## SbTeCl, sheet
r²SCAN results
remark: doubtful
electron affinity: 3.9 eV

## ZrNb₂MoS₈ (P3m1, no. 156), Bi_Nb center (site 1 of 2), 1 out of 6
rVV10 results
substitutional energy: 4.0 eV

## Ga₅Sb₃Se₃ (Pmm2, no. 25)
LDA results
remark: doubtful: it includes the strain energy of another functional's geometry
heat of formation: -0.3 eV per atom

## SrLaZn2Si2, (11-20) film, about 8 Å thick (on the ordered crystal's own axes), with Ce for the outermost La
PBEsol results
vacuum work function: 3.5 eV

## CdSn₃Te₄ (P4/mmm, no. 123), (1 1 0) surface, film 12.4 angstroms in thickness
HSE06 results
remark: doubtful
calculated minimum direct band gap: 0.708 eV
expt.: CdSn3Te4 (rock salt, Fm-3m): optical gap = 0.8 eV (film, 298 K, direct, approximate, optical transmission)

## SrZnO₂ (Pnma, no. 62), (1 0 0) surface, film 14.5 angstroms in thickness
BEEF-vdW results
remark: doubtful: the cells may differ in a second way, such as a distortion that only some of them made, so their differences needn't come from the stated change
electron affinity: 4.3 eV

## Al5In3 (Amm2)
vdW-DF3-opt1 results
remark: doubtful: it includes the strain energy of another functional's geometry
ΔE_mix vs. P63/mmc Al and P63/mmc In: 142.0 meV atom⁻¹

## ordered Mg₂.₅Zn₀.₅N₂ (Pmmn, no. 59), Si_N center (6-fold site), 1 out of 16
PBEsol results
total magnetization of the cell: 1 μ_B
largest local magnetic moment (spin contribution): 0.194 μ_B

## Si2C (I-4m2), Ga substituting for Si (next to 4 C), 1 in 20
PBEsol+SOC results
substitutional energy: 0.1 eV

## ordered ZnS₀.₂₅Te₀.₇₅ (I4̄2m, no. 121), (1 0 0) surface, film 8.8 angstroms in thickness
PBEsol+D3 results
IP: 4.6 eV

## ZrTiNi₂Ge₂ (R3m, no. 160), (112̄0) surface, film 8.1 angstroms in thickness
HSE06 results
calculated energy gap: 0.4 eV

## Nb₄Mo₈Ir₃Rh (Cm, no. 8)
PET-MAD-S 1.6 (machine-learned potential) results
polycrystalline shear wave velocity: 2.631 km/s
ΘD (elastic): 349.0 K

## ordered HfS₀.₂Se₁.₈ (Cm, no. 8)
r2SCAN+rVV10 results
remark: doubtful: it includes the strain energy of another functional's geometry
heat of formation: -1.6 eV per atom

## Al₂SiSe (I4̄2d, no. 122), (1 1 0) surface, film 4.0 angstroms in thickness
PBEsol results
calculated minimum direct band gap: 1.457 eV

## BaSi (Pnma, no. 62), (0 1 0) surface, film 6.1 angstroms in thickness
PBEsol results
specific surface energy: 0.7 J m⁻²

## wolframite-type ZnMoO₄, Sb_Mo center, 1 out of 4
r²SCAN results
total magnetization of the cell: 1 μ_B
largest local magnetic moment (spin contribution): 0.204 μ_B